clean monoclinic HfO₂(001) surface, B atom (bonded to 3 Cl, and to O of the surface) of intact adsorbed BCl3, surface coverage 0.95 nm⁻²
functional: HSE06 ΔSCF on r2SCAN+rVV10 geometries
remark: its lab check passed, but had no case like this; the surface is metastable, as it has a lower form; at best metastable, as a reacted form is lower; a bond of the surface opens
BE(B 1s) relative to E_vac of the surface prior to adsorption (single-line experimental calibration): 198.66 eV